First-principles data

Si vacancy close to the SiO₂/4H-SiC interface, SiO₂ covering both polar faces of the 4H-SiC, C-coordinated site (CN = 4) in 4H-SiC, d = 1.3 Å from interface 2, (000-1) C face in contact with SiO₂
functional: HSE
remark: one site in one model; a metastable level; the defect moves or rebonds away from this site; this method missed its lab check; includes rebonding
E_opt(-1 → 0) above EV of 4H-SiC: 1.86 eV
ionic relaxation energy in charge state 0 after a vertical transition from charge state -1: 0.62 eV
mass-weighted distortion ΔQ (0/-1): 7.7 amu^½ Å